Calculations on Sr2Ba2AsSbCl2 (P2/m, no. 10) with MACE-MPA-0 (machine-learned potential) (remark: without LO-TO splitting) yield an ω_max(Γ) of 143 cm-1.
With PET-MAD-S 1.6 (machine-learned potential), we obtain for Ta2Zr2C3Si (Imm2, no. 44) (remark: without LO-TO splitting) an ω_max(Γ) of 664 cm-1.
With HSE06, we obtain for antifluorite lithium oxide (+0.8% isotropic strain within the (110) plane) a theoretical direct band gap of 7.037 eV.
With HSE06, we obtain for Mg2Cd3S3Se2 (R3m) (+3% biaxial strain in the (0001) plane, other dimensions held) a theoretical direct band gap of 1.879 eV, an energy relative to the unstrained structure of 17.16 meV/atom and an average in-plane normal stress (+ tensile, − compressive) of 3.352 GPa.
With vdW-DF-C09, we obtain for BiNaSeTe (R3m, no. 160) an elastic stiffness c33 of 46.97 GPa, an elastic stiffness c44 of 24.17 GPa, a ν (Hill average) of 0.253, a longitudinal wave velocity of the polycrystalline aggregate of 3.208 km s⁻¹, a transverse sound velocity v_t of the polycrystalline aggregate of 1.845 km s⁻¹ and a Debye temperature derived from elastic moduli of 197.6 K.
With r²SCAN, we obtain for Fe2Pr (Fd-3m, no. 227) (remark: doubtful) a mean atomic volume of 16.6 Å³/atom.
With AM05, we obtain for Mn9Co2Pt (P-3m1) a N(E) within ~0.4 eV of E_F of 1.384 states/eV per atom.
Calculations on ordered AlAs0.25Sb0.75 (I-42m, no. 121) with GGA-PBEsol yield a ρ_calc of 4.122 g/cm^3, an average nearest-neighbor distance ⟨d_NN⟩ of 2.554 Å, a length of lattice vector a of 6.048 Å and an average distance from the Al site to its 4 nearest neighbors of 2.619 Å.
Calculations on B4N2PAs (R3m) with LDA (remark: doubtful: it includes the strain energy of another functional's geometry) yield an enthalpy of formation of -0.33 eV/atom.
With HSE06, we obtain for H4SnNCl3 (R3, no. 146) a theoretical direct band gap of 3.741 eV.
Calculations on ZnPdSrBa (R3m, no. 160) with LDA yield a theoretical band gap E_g of 0.00 eV.
Calculations on dimolybdenum nitride (Mo2N) (R-3m, no. 166) (at 4 GPa) with GGA-PBEsol yield a N(E) within ~0.2 eV of E_F of 0.556 states/eV per atom and an avg. Fermi velocity v_F of 4.200 10⁵ m/s.
With rev-vdW-DF2, we obtain for MoNbTiSi (P4mm, no. 99) a N(E) within ~0.2 eV of E_F of 0.799 states/eV per atom and an avg. Fermi velocity v_F of 3.309 10⁵ m/s.
With PET-OMAD-S (machine-learned potential), we obtain for ordered Sc0.5Ga0.5N (Amm2, no. 38) a mean atomic volume of 10.4 Å³/atom.
Calculations on ZnRh2Ta (P4/mmm, no. 123) with HSE06 yield a min. optical phonon freq. at Γ (imag. as negative) of 93.02 cm-1.
Calculations on BaSeBr (Immm, no. 71) with GGA-PBEsol yield a mean atomic volume of 35.2 Å³/atom.